Calculated properties

formula; symmetry; system; theory; result
Os1 Re2; P63/mmc; -; r2SCAN+rVV10; magnetic moment 0.00 μ_B/atom
H1 O1 Tm1; P21/c; -; r2SCAN; maximum directional lattice thermal conductivity at room temperature from the Boltzmann transport equation with r2SCAN 29.42 W/mK
Li2 O4 Ti1 Zn1; Pmn21; -; r2SCANh; calculated band gap E_g 5.74 eV
Al1 Te1; R3m; (11-20) surface plane; r2SCAN+rVV10; γ_surf 0.70 J/m2
AgHg2GaTe4; Pc; -; r2SCAN+rVV10; calculated band gap E_g 0.15 eV
Ca1 Sn3; Pm-3m; -; r2SCAN; calculated band gap E_g 0.00 eV
O8 W1 Zn1 Zr2; P-1; -; r2SCAN; "calculated density 6.77 g/cm3; E_hull (compound itself excluded from the hull) 98 meV/atom; cohesive energy 6.47 eV per atom"
Pb5Cu2Se6; P4mm; -; HSE06 with independent particles; "electronic contribution to the relative permittivity from HSE06 bands at the independent-particle level 13.44; optical absorption coefficient at 248 nm (HSE06 bands) 118.06 per μm"